Calculated properties

formula & space group & case & functional & remark & anisotropic ¹⁰³Rh hyperfine constant b (A∥ = a + 2b) [MHz] \\
\hline
beta-silicon nitride & No. 176 & Rh at an interstitial site ($\mathrm{Rh_{i}}$), charge -2, spin 1/2, about C3h symmetry, nucleus: Rh with 3 Si at 2.45 to 2.47 Å and 3 N at 2.55 to 2.58 Å, part of the defect and with the most spin & HSE & transition-metal guests' couplings missed their lab check; this charge is never the stable one; the orbital term is left out, and may be large & 0.96 \\